First-principles data

| compound | case | theory | remark | result |
|---|---|---|---|---|
| the reaction CH2C(CH)C(CH2)O* → CH2C(C)C(CH2)O* + H* on Ru(10-11) | - | optB88-vdW//rev-vdW-DF2 | not checked against measurements | reaction energy at infinite separation of the adsorbed species -0.36 eV |
| (110) surface of molybdenum carrying 3.6 F per nm² on the terrace | etch step *MoF2 + *F → MoF3(g) (the Mo is an adatom, and takes F from the terrace), lateral cell area of 1.12 nm² | rev-vdW-DF2//r2SCAN+rVV10 | not checked against measurements; the open-shell product is less sure | reaction energy to the separated products 4.84 eV |